Computed values

We ran r2SCAN with HSE06's edges on Be2CuNi3Zn [I4mm] (partner: GaN(10-10)) and found that its electron Schottky barrier at the interface with GaN(10−10) from r2SCAN using HSE06 band edges is 1.45 eV and its r2SCAN hole SBH in contact with GaN(10−10) using band edges from HSE06 is 1.75 eV.
When BIn2Sc6 [Fm-3m] (partner: GaN(10-10), face: (3 1 1)) is calculated with r2SCAN with HSE06's edges, the electron Schottky barrier at the interface with GaN(10−10) from r2SCAN using HSE06 band edges is 0.94 eV and the r2SCAN hole SBH in contact with GaN(10−10) using band edges from HSE06 is 2.26 eV.
We ran r2SCAN with HSE06's edges on HfN3Ta4 [R-3m] (partner: GaN(10-10)) and found that its electron Schottky barrier at the interface with GaN(10−10) from r2SCAN using HSE06 band edges is 1.44 eV and its r2SCAN hole SBH in contact with GaN(10−10) using band edges from HSE06 is 1.76 eV.